| Formula | Symmetry | System | Theory | Remark | Formation energy [eV] |
|---|---|---|---|---|---|
| elpasolite-type K2LiFeF6 | Fm-3m | neutral K vacancy, 30-atom cell, from the pure elements | DFT (PBEsol) | - | 4.95 |
| tetragonal La2VRh3As4 | P-4m2 | H_i^{0}, 30-atom cell, from the pure elements | MACE-MPA-0 (machine-learned potential) | - | -0.19 |
| tetragonal Ti4AgAl5 | P4/mmm | V_Ti^{0} (site 2 of 2), 40-atom cell, from the pure elements | HSE06 hybrid DFT | doubtful: it includes the strain energy of another functional's geometry | 1.84 |
| monoclinic K2YSbTe4 | P2/m | Sb_Y^{0}, 32-atom cell, from the pure elements | r2SCAN+rVV10 | - | 4.24 |